Q: What does r2SCAN meta-GGA give for In4As3P (Pmm2, #25)?
A: The electronic dielectric permittivity ε_el (r2SCAN meta-GGA) is 12.07.